infinite-layer NdNiO2
functional: r2SCAN+DMFT at 600 K, paramagnetic, with an assumed rate for phonons
remark: with mostly assumed scattering
dc resistivity ρ at T = 600 K (DMFT): 311 μΩ-cm